First-principles data

Task: estimate the r2SCAN meta-GGA result for Mn₃SeS₂ (Cmc2₁).
Answer: spin polarisation of the current along its most favourable direction 0.0 %, largest altermagnetic band splitting 0.00 eV, avg. altermagnetic splitting ΔE_avg 0.000 eV and altermagnetic (AM) stabilisation energy ΔE = min(E_non-AM) − min(EAM) -7.2 meV per magnetic atom

Q: What does r2SCAN meta-GGA give for the sodium chromium hydride NaCrH₄ (P2₁)?
A: The spin polarisation of the current along its most favourable direction is 0.0 %, the largest altermagnetic band splitting is 0.00 eV, the avg. altermagnetic splitting ΔE_avg is 0.000 eV and the altermagnetic (AM) stabilisation energy ΔE = min(E_non-AM) − min(EAM) is -211.5 meV per magnetic atom.

Task: estimate the r2SCAN+rVV10 result for Cs3MnI5 (I4/mcm).
Answer: spin polarisation of the current along its most favourable direction 0.0 %, largest altermagnetic band splitting 0.00 eV and avg. altermagnetic splitting ΔE_avg 0.000 eV

Task: estimate the r2SCAN+U+rVV10 result for Li₄VI₆F (Cm).
Answer: spin polarisation of the current along its most favourable direction 0.0 %, largest altermagnetic band splitting 0.00 eV and avg. altermagnetic splitting ΔE_avg 0.000 eV

Q: What does r2SCAN+U give for Li3MnFe2F12 (Imm2)?
A: The spin polarisation of the current along its most favourable direction is 0.0 %, the largest altermagnetic band splitting is 0.00 eV and the avg. altermagnetic splitting ΔE_avg is 0.000 eV.

Task: estimate the r2SCAN+U result for NiMnTeO6 (P42nm).
Answer: spin polarisation of the current along its most favourable direction 0.0 %, largest altermagnetic band splitting 0.00 eV, avg. altermagnetic splitting ΔE_avg 0.000 eV and altermagnetic (AM) stabilisation energy ΔE = min(E_non-AM) − min(EAM) -11.5 meV per magnetic atom

Q: What does r2SCAN meta-GGA give for the thallium iron palladium sulfide Tl₂FePd₃S₆ (P-3m1)?
A: The spin polarisation of the current along its most favourable direction is 0.0 %, the largest altermagnetic band splitting is 0.00 eV and the avg. altermagnetic splitting ΔE_avg is 0.000 eV.

Task: estimate the r2SCAN meta-GGA result for copper manganese arsenide (Pnma).
Answer: spin polarisation of the current along its most favourable direction 0.0 %, largest altermagnetic band splitting 0.00 eV, avg. altermagnetic splitting ΔE_avg 0.000 eV and altermagnetic (AM) stabilisation energy ΔE = min(E_non-AM) − min(EAM) -45.3 meV per magnetic atom

Task: estimate the r2SCAN+U+rVV10 result for Ni4CrCl10 (P-1).
Answer: spin polarisation of the current along its most favourable direction 0.0 %, largest altermagnetic band splitting 0.00 eV and avg. altermagnetic splitting ΔE_avg 0.000 eV

Task: estimate the r2SCAN meta-GGA result for the lithium strontium osmium nitride Li₃SrOsN₃ (R-3).
Answer: spin polarisation of the current along its most favourable direction 0.0 %, largest altermagnetic band splitting 0.00 eV and avg. altermagnetic splitting ΔE_avg 0.000 eV

Q: What does r2SCAN meta-GGA give for the lead copper iron sulfide PbCuFeS₃ (Cc)?
A: The spin polarisation of the current along its most favourable direction is 0.0 %, the largest altermagnetic band splitting is 0.00 eV, the avg. altermagnetic splitting ΔE_avg is 0.000 eV and the altermagnetic (AM) stabilisation energy ΔE = min(E_non-AM) − min(EAM) is -8.1 meV per magnetic atom.

Task: estimate the r2SCAN+U result for Ba₄NiSbO₈ (Cmmm).
Answer: spin polarisation of the current along its most favourable direction 0.0 %, largest altermagnetic band splitting 0.00 eV and avg. altermagnetic splitting ΔE_avg 0.000 eV

Q: What does r2SCAN meta-GGA give for the barium copper fluoride BaCuF₄ (Cmc2₁)?
A: The spin polarisation of the current along its most favourable direction is 0.0 %, the largest altermagnetic band splitting is 0.00 eV, the avg. altermagnetic splitting ΔE_avg is 0.000 eV and the altermagnetic (AM) stabilisation energy ΔE = min(E_non-AM) − min(EAM) is -0.8 meV per magnetic atom.

Task: estimate the r2SCAN meta-GGA result for the lanthanum rhodium oxide La₂RhO₄ (Cmce).
Answer: spin polarisation of the current along its most favourable direction 0.0 %, largest altermagnetic band splitting 0.00 eV, avg. altermagnetic splitting ΔE_avg 0.000 eV and altermagnetic (AM) stabilisation energy ΔE = min(E_non-AM) − min(EAM) -6.0 meV per magnetic atom

Q: What does r2SCAN meta-GGA give for the lithium copper manganese selenide LiCuMnSe₂ (P2₁/m)?
A: The spin polarisation of the current along its most favourable direction is 0.0 %, the largest altermagnetic band splitting is 0.00 eV and the avg. altermagnetic splitting ΔE_avg is 0.000 eV.

Q: What does r2SCAN+rVV10 give for pyrite-type manganese diselenide?
A: The spin polarisation of the current along its most favourable direction is 0.0 %, the largest altermagnetic band splitting is 0.00 eV, the avg. altermagnetic splitting ΔE_avg is 0.000 eV and the altermagnetic (AM) stabilisation energy ΔE = min(E_non-AM) − min(EAM) is -3.0 meV per magnetic atom.

Task: estimate the r2SCAN+rVV10 result for the chromium niobium sulfide CrNb₂S₄ (Cc).
Answer: spin polarisation of the current along its most favourable direction 0.0 %, largest altermagnetic band splitting 0.00 eV, avg. altermagnetic splitting ΔE_avg 0.000 eV and altermagnetic (AM) stabilisation energy ΔE = min(E_non-AM) − min(EAM) -38.2 meV per magnetic atom

Q: What does r2SCAN meta-GGA give for the lithium manganese copper arsenide LiMn₂CuAs₂ (P4/nmm)?
A: The spin polarisation of the current along its most favourable direction is 0.0 %, the largest altermagnetic band splitting is 0.00 eV, the avg. altermagnetic splitting ΔE_avg is 0.000 eV and the altermagnetic (AM) stabilisation energy ΔE = min(E_non-AM) − min(EAM) is -2.1 meV per magnetic atom.

Task: estimate the r2SCAN+U result for dititanium trioxide (C2/c).
Answer: spin polarisation of the current along its most favourable direction 0.0 %, largest altermagnetic band splitting 0.00 eV, avg. altermagnetic splitting ΔE_avg 0.000 eV and altermagnetic (AM) stabilisation energy ΔE = min(E_non-AM) − min(EAM) -5.0 meV per magnetic atom

Q: What does r2SCAN meta-GGA give for KIrCl₂F₄ (P4₂/mcm)?
A: The spin polarisation of the current along its most favourable direction is 0.0 %, the largest altermagnetic band splitting is 0.00 eV, the avg. altermagnetic splitting ΔE_avg is 0.000 eV and the altermagnetic (AM) stabilisation energy ΔE = min(E_non-AM) − min(EAM) is -15.9 meV per magnetic atom.

Q: What does r2SCAN meta-GGA give for CaGeOsO₅ (C2/c)?
A: The spin polarisation of the current along its most favourable direction is 0.0 %, the largest altermagnetic band splitting is 0.00 eV, the avg. altermagnetic splitting ΔE_avg is 0.000 eV and the altermagnetic (AM) stabilisation energy ΔE = min(E_non-AM) − min(EAM) is -0.7 meV per magnetic atom.

Q: What does r2SCAN+U give for the praseodymium molybdenum oxide Pr₂Mo₂O₇ (I4₁/a)?
A: The spin polarisation of the current along its most favourable direction is 0.0 %, the largest altermagnetic band splitting is 0.00 eV, the avg. altermagnetic splitting ΔE_avg is 0.000 eV and the altermagnetic (AM) stabilisation energy ΔE = min(E_non-AM) − min(EAM) is -42.1 meV per magnetic atom.

Task: estimate the r2SCAN meta-GGA result for marcasite cobalt disulphide.
Answer: spin polarisation of the current along its most favourable direction 0.0 %, largest altermagnetic band splitting 0.00 eV, avg. altermagnetic splitting ΔE_avg 0.000 eV and altermagnetic (AM) stabilisation energy ΔE = min(E_non-AM) − min(EAM) -63.3 meV per magnetic atom

Task: estimate the r2SCAN+U result for CaNiSi₂O₆ clinopyroxene.
Answer: spin polarisation of the current along its most favourable direction 0.0 %, largest altermagnetic band splitting 0.00 eV and avg. altermagnetic splitting ΔE_avg 0.000 eV